a freestanding ZrO2 membrane with (112) faces and 8 cation layers, derived from the tetragonal P42/nmc polymorph (indices based on a 3.6 × 3.6 × 5.2 Å unit cell, Cl substituted for 1 O per 37 Å² on each face, 2 Cl per O removed) was studied in r²SCAN+rVV10 (remark: not checked against measurements; it may have no barrier to the lower form; only metastable), where its surface stress along the cell's 5.08 Å edge (positive if tensile) equals -1.68 N/m, its surface stress perpendicular to the cell's 5.08 Å edge (positive if tensile) equals 2.05 N/m and its magnitude of the shear surface stress along the cell's 5.08 Å edge equals 0.45 N/m.